With HSE06-D3(BJ)//r2SCAN+rVV10 with a CCSD(T) cluster correction, we obtain for the reaction SiH3Cl(g) → SiH2Cl* + H* (dissociative adsorption) at two bonded surface atoms (bare Ge and bare Ge) on otherwise H-terminated Ge(110) (in-plane supercell area 1.36 nm²) (remark: r2SCAN+rVV10 missed its lab check on barriers) an activation barrier (from the adsorbed state) of 0.73 eV, a transition-state energy (relative to the separated reactants) of 0.34 eV, a reverse barrier of 2.13 eV and an overall barrier (largest rise from any state to a later one) of 0.73 eV.
Calculations on the reaction Hf(NMe2)4 → Hf(NMe2)3* + NMe2* (Hf(NMe2)4 = tetrakis(dimethylamido)hafnium) at a full inhibitor layer of 1,3-dimethylimidazol-2-ylidene (bound by IMe → C5H7N2* + ½ H2; 3.8 per nm²), less one molecule per cell, on bare Ru(0001) (1.57 nm² cell, gas at 10 Pa) with transition-state theory on optB88-vdW//r2SCAN+rVV10 (remark: not checked against measurements; from a constrained structure, not a true saddle; with estimated vibrations) yield a log10 of the rate constant of the reaction from the adsorbed state in s⁻¹ (250 °C) of -41.9.
Calculations on a S substitutional in t-tellurium with HSE (remark: this method missed its lab check) yield an only stable charge of 0.00 e.
Calculations on Gd on the Si site in 4H-carborundum (4H structure, k site of the Si sublattice, defect charge -1, phonon-carrier scattering excluded, isotropic average) with PBEsol (partly with r2SCAN force constants) + T-matrix and Boltzmann transport (remark: the same calculation in r2SCAN missed its lab check on dopants that give free carriers; the defect's scattering is probably a little low; from a small supercell, whose images affect the defect strongly) yield a threshold defect concentration (lowering the lattice thermal conductivity at 300 K by 10%) of 1.5e+18 cm⁻³ and a threshold defect concentration (lowering the lattice thermal conductivity at 300 K by 50%) of 2.9e+19 cm⁻³.